Simulation summary

Compound & System & Theory & Remark & Result \\
\hline
Cl-precovered Rh(111) (6.0 Cl per nm²) with adsorbed NH$_{3}$ & simulation cell of 1.01 nm² in the surface plane & optB88-vdW//rev-vdW-DF2 & the same calculation in rev-vdW-DF2 missed its lab check on clean surfaces & adsorption energy (negative if bound) -1.41 eV; change in adsorption energy from the clean surface (positive if weaker) -0.27 eV \\
CF4 adsorbed on bare anatase TiO2(101) & coverage 0.86 per nm², intact & HSE06-D3//r²SCAN+rVV10 & not checked against measurements & adsorption energy (negative if bound) -0.22 eV \\
HF adsorbed at the bare ($\bar{1}$11) face of monoclinic ZrO$_{2}$ & intact molecule, surface coverage 0.75 nm^-2 & RPBE-D3//r²SCAN+rVV10 & not checked against measurements; at best metastable, as a reacted form is lower in r2SCAN+rVV10 & adsorption energy (negative if bound) -0.19 eV \\
SF$_{6}$/fluorinated m-HfO$_{2}$($\bar{1}$11) (18.3 F nm⁻²) & intact molecule, surface coverage 0.76 nm^-2 & r²SCAN+rVV10 & not checked against measurements; the surface is metastable, as it has a lower form & adsorption energy (negative if bound) -0.36 eV \\
AlEt3 adsorbed on a free monolayer of h-BN & intact molecule, surface coverage 0.74 nm^-2 & r²SCAN+rVV10 & not checked against measurements; counts from the monomer, though the vapour can be largely dimers & adsorption energy (negative if bound) -0.70 eV \\
TaF$_{5}$ on an amorphous SiO$_{2}$ film surface with [OH] = 4.1 nm⁻² & intact molecule, surface coverage 0.69 nm^-2 & r²SCAN+rVV10 & this method missed its lab check; one small patch, and a learned potential made the glass; counts from the monomer, though the vapour can be largely dimers; the surface is metastable, as it has a lower form & adsorption energy (negative if bound) -1.42 eV \\
HBr adsorbed on the W(110) surface & - & optB88-vdW//rev-vdW-DF2 & the same calculation in rev-vdW-DF2 missed its lab check & adsorption energy (negative if bound) -0.45 eV \\
SiF$_{4}$ adsorbed on Cl-terminated Ge(100)-(2×1) with one Cl per dimer atom & intact molecule, surface coverage 0.78 nm^-2 & rev-vdW-DF2//r²SCAN+rVV10 & not checked against measurements & adsorption energy (negative if bound) -0.12 eV \\